## tetragonal Pd3NiZn2 (space group #123)
r²SCAN results
D(E) averaged from about 0.4 eV below to about 0.4 eV above EF: 0.488 states/eV per atom
spin polarisation in the vicinity of the Fermi level: -46.68 %
highest zone-center phonon frequency of the computed cell: 234.6 cm-1
largest on-site spin moment: 0.875 μB

## monoclinic Cu3In2FeS6 (space group #5)
GGA-PBEsol results
remark: not the ground state
D(E) averaged from about 0.4 eV below to about 0.4 eV above EF: 0.364 states/eV per atom
spin polarisation in the vicinity of the Fermi level: -10.45 %
largest on-site spin moment: 3.111 μB

## tetragonal CoPtNi2N (space group #123)
WC results
remark: not the ground state
D(E) averaged from about 0.4 eV below to about 0.4 eV above EF: 1.423 states/eV per atom
largest on-site spin moment: 1.214 μB

## SrRuO4F (space group C2/m)
AM05 results
D(E) averaged from about 0.4 eV below to about 0.4 eV above EF: 0.519 states/eV per atom
spin polarisation in the vicinity of the Fermi level: 39.28 %
largest on-site spin moment: 0.498 μB